According to r2SCAN ΔSCF on r2SCAN+rVV10 geometries, a surface Cu atom (bonded to 8 Cu, and to N of the adsorbate; 0.1 Å above the adsorbate-free surface's top heavy atom; one of 2 alike) beside intact adsorbed NH2 on clean Cu(100) surface (surface coverage 0.99 nm⁻²) has a Cu 2p3/2 core-level binding energy (CLBE, Fermi-level reference, aligned to one measured peak) of 932.38 eV, an E$_B$(Cu 2p3/2) − E$_B$(substrate Cu 2p3/2) of -0.43 eV, an initial-state term of ΔE$_B$(Cu 2p3/2) relative to the substrate line of -0.34 eV and a Cu 2p3/2 XPS shift due to final-state effects, measured from the substrate's own peak of -0.09 eV.